Simulation summary

ScMn6Sn6 in P6/mmm was studied in r²SCAN, where its electronic density of states at the Fermi level N(E_F) equals 0.54 per eV per atom. Au4 Ba2 In3 Mg1 in P-4m2, #115 was studied in r²SCAN, where its electronic density of states at the Fermi level N(E_F) equals 0.67 per eV per atom. Pt3 Tl2 in P63/mmc, #194 was studied in r²SCAN, where its electronic density of states at the Fermi level N(E_F) equals 0.10 per eV per atom. Within r²SCAN, TaPt4Zn3 in P4/mmm is found to have an electronic density of states at the Fermi level N(E_F) of 0.29 per eV per atom. K1 S2 Ti1 in R3m, #160 was studied in r²SCAN, where its electronic density of states at the Fermi level N(E_F) equals 0.29 per eV per atom. Al1 Cu1 Ga1 Ta1 in Pmmm, #47 was studied in r²SCAN, where its electronic density of states at the Fermi level N(E_F) equals 0.23 per eV per atom. Within r²SCAN, Mg1 Ni2 Ti2 in P4/mbm, #127 is found to have an electronic density of states at the Fermi level N(E_F) of 0.59 per eV per atom. Ga1 S2 Sc3 in Immm, #71 was studied in r²SCAN, where its electronic density of states at the Fermi level N(E_F) equals 0.19 per eV per atom.